Simulation summary

Q: What does AM05+SOC give for Mg4AuSn [I422, #97] (remark: doubtful: it includes the strain energy of another functional's geometry)?
A: The formation energy per atom is -0.21 eV per atom.